{"compound": "V-Mo compound VMo₄", "space_group": "C2/m", "system": "(010) slab, film 8.7 angstroms in thickness", "method": "HSEsol+SOC", "DOS near E_F (about ±0.2 eV) [states/eV per atom]": 0.592}